Calculated properties

Compound; Space group; System; Functional; Remark; Result
hexagonal GaN; -; interstitial N, charge 0, spin 1/2, about Cs symmetry, nucleus: Ga with 4 N at 1.97 to 2.07 Å, 3.41 Å from the atom with the most spin; hybrid DFT (HSE06); -; "⁶⁹Ga quadrupolar coupling constant CQ 17.2 MHz; asymmetry of the EFG tensor 0.18; Voronoi atomic spin population ρ -0.003 electrons; local s-channel spin population (PAW-sphere projection) -0.001 electrons; net p-electron spin within the atom's projector augmented-wave sphere -0.001 electrons"
ZnGaInO4; P2/m; Hf on the In site adjacent to interstitial O, Ga and Zn ordered in rows, charge +2, spin 1/2, on the In site with 6 O at a mean 2.19 Å, about Cs symmetry, nucleus: Ga with 5 O at 1.86 to 2.22 Å, 2.22 Å from the atom with the most spin; DD-PBE0 on HSE06 geometries; -; "⁶⁹Ga quadrupolar coupling constant CQ 23.7 MHz; Voronoi atomic spin population ρ -0.001 electrons"
β-Ga2O3; -; interstitial O, charge -1, spin 1/2, about Ci symmetry, nucleus: Ga with 4 O at 1.81 to 1.86 Å, 6.06 Å from the atom with the most spin, mean of 2 alike; DD-PBE0 on HSE06 geometries; this charge is never the stable one; "⁶⁹Ga quadrupolar coupling constant CQ 16.6 MHz; Voronoi atomic spin population ρ 0.001 electrons"